Simulation summary

Q: What does PBE give for a neutral Mg-site vacancy in KMgBi (P4/nmm, no. 129) (24-atom cell, from the pure elements) (remark: doubtful)?
A: The E_f is 1.90 eV.

Task: estimate the PBE result for a neutral C interstitial in VF2 (P42/mnm) (24-atom cell, V-rich).
Answer: E_f 2.41 eV

Q: What does PBE give for a neutral Si-site vacancy (site 3 of 4) in ordered Sn₀.₁₂₅Si₀.₈₇₅ (P-4m2, no. 115) (32-atom cell, Si-rich)?
A: The E_f is 3.40 eV.

Q: What does PET-OMat-S (machine-learned potential) give for a neutral Au-site vacancy (next to 9 Au and 3 Sn) in ζ′-Au₅Sn (24-atom cell, Au-rich)?
A: The E_f is 0.17 eV.

Q: What does PBE give for a neutral N-site vacancy (site 4 of 4) in ordered W₀.₅Mo₀.₅N (P3m1, no. 156) (under -2% of biaxial strain in the (0001) plane, 32-atom cell, from the pure elements)?
A: The E_f is 0.92 eV.

Q: What does revPBE give for a neutral Li interstitial in tetragonal ZrOS (P4/nmm) (24-atom cell, from the pure elements) (remark: doubtful: it includes the strain energy of another functional's geometry)?
A: The E_f is 1.87 eV.

Task: estimate the PBEsol result for a neutral Ti-site vacancy (site 2 of 4) in ordered Hf₀.₁₂₅Ti₀.₈₇₅Si (Fmmm, no. 69) (32-atom cell, from the pure elements) (remark: doubtful).
Answer: E_f 1.45 eV

Task: estimate the PBE result for a neutral La self-interstitial in rock-salt lanthanum monoselenide (Fm-3m, no. 225) (32-atom cell, La-rich).
Answer: E_f 5.00 eV

Q: What does r2SCAN+rVV10 give for a neutral Sb vacancy in Al2AsSb (P3m1) (36-atom cell, from the pure elements) (remark: doubtful: it includes the strain energy of another functional's geometry)?
A: The E_f is 3.20 eV.

Q: What does PBE give for a neutral O-site vacancy (next to 2 Nb) in ordered KTa₀.₅Nb₀.₅O₃ (P4/mmm, no. 123) (30-atom cell, from the pure elements) (remark: doubtful: it includes the strain energy of another functional's geometry)?
A: The E_f is 5.35 eV.

Q: What does PET-OMat-S (machine-learned potential) give for a neutral C-site vacancy (site 3 of 4) in ordered Ge₀.₅Si₂Sn₀.₅C₂ (P3m1, no. 156) (30-atom cell, from the pure elements)?
A: The E_f is 3.30 eV.

Task: estimate the rev-vdW-DF2 result for a neutral F interstitial in WMoS4 (R3m) (24-atom cell, from the pure elements) (remark: doubtful: it includes the strain energy of another functional's geometry).
Answer: E_f 0.20 eV

Q: What does PBE give for a neutral Bi-site vacancy in La₂BiO₂ (I4/mmm, no. 139) (25-atom cell, from the pure elements)?
A: The E_f is 1.26 eV.

Task: estimate the TPSS result for a neutral S-site vacancy in ordered Cd₀.₅Hg₀.₅S₀.₅Se₀.₅ (R3m, no. 160) (under -3% of biaxial strain in the (0001) plane (on the ordered crystal's own axes), 28-atom cell, from the pure elements) (remark: doubtful: it includes the strain energy of another functional's geometry).
Answer: E_f 0.82 eV

Q: What does MS2 give for a neutral Al-site vacancy (site 3 of 4) in a sheet of ordered AlTe₀.₅Se₀.₁₂₅S₀.₃₇₅ (32-atom cell, from the pure elements) (remark: doubtful: it includes the strain energy of another functional's geometry)?
A: The E_f is 1.60 eV.

Task: estimate the revPBE result for a neutral Al-site vacancy in zinc-blende aluminium phosphide (F-43m, no. 216) (54-atom cell, P-rich) (remark: doubtful: it includes the strain energy of another functional's geometry).
Answer: E_f 3.62 eV